Simulation summary

[RPBE] YCdGaGe in P-3m1, (0001) surface: adsorption energy of atomic oxygen at the GGA-RPBE level = 0.96 eV
[RPBE] AsCu3Te4 in Pmn21, (010) surface: adsorption energy of atomic oxygen at the GGA-RPBE level = 1.79 eV
[RPBE] L21 Pd2SnYb, (110) surface: adsorption energy of atomic oxygen at the GGA-RPBE level = -0.16 eV, RPBE adsorption energy of CO = -0.91 eV, RPBE ΔΔE_ads (O − CO) = 0.74 eV
[RPBE] AlGaPt2 in P21, (100) surface: adsorption energy of atomic oxygen at the GGA-RPBE level = 0.64 eV, RPBE adsorption energy of CO = -0.97 eV, RPBE ΔΔE_ads (O − CO) = 1.61 eV
[RPBE] Ag3Pt2 in R-3m, (0001) surface: adsorption energy of atomic oxygen at the GGA-RPBE level = 2.30 eV, RPBE adsorption energy of OOH = 4.24 eV, RPBE ΔΔE_ads (O − OOH) = -1.94 eV
[RPBE] AgO3Pt in Cmmm, (110) surface: adsorption energy of atomic oxygen at the GGA-RPBE level = 2.87 eV, adsorption energy of atomic chlorine at the GGA-RPBE level = -0.23 eV, DFT-RPBE ΔΔE_ads(O − Cl) = 3.10 eV
[RPBE] BaEuO2 in R-3m, (10-14) surface: adsorption energy of atomic oxygen at the GGA-RPBE level = 2.16 eV, RPBE adsorption energy of CO = -0.46 eV, RPBE ΔΔE_ads (O − CO) = 2.61 eV
[RPBE] NaLiRh5CuAu4In20 in Cm, (100) surface: adsorption energy of atomic oxygen at the GGA-RPBE level = 0.12 eV, RPBE adsorption energy of CO = -1.22 eV, RPBE ΔΔE_ads (O − CO) = 1.34 eV
[RPBE] AgO3Rh in R-3, (0001) surface (remark: relaxed again into space group C2/m, with a volume 12% larger than its try's): adsorption energy of atomic oxygen at the GGA-RPBE level = 3.40 eV, adsorption energy of atomic chlorine at the GGA-RPBE level = 0.54 eV, DFT-RPBE ΔΔE_ads(O − Cl) = 2.86 eV
[RPBE] Be5Pd2Rh4 in I4/mmm, (001) surface: adsorption energy of atomic oxygen at the GGA-RPBE level = -0.27 eV, adsorption energy of atomic nitrogen at the GGA-RPBE level = -0.08 eV, DFT-RPBE ΔΔE_ads(N − O) = 0.19 eV
[RPBE] GeLi2Pt4Si in P4/mmm, (001) surface: adsorption energy of atomic oxygen at the GGA-RPBE level = 0.44 eV, RPBE adsorption energy of CO = -0.26 eV, RPBE ΔΔE_ads (O − CO) = 0.70 eV
[RPBE] B8PtTa7 in Pmmn, (001) surface: adsorption energy of atomic oxygen at the GGA-RPBE level = 0.80 eV, RPBE adsorption energy of OH = 0.27 eV, RPBE ΔΔE_ads (O − OH) = 0.54 eV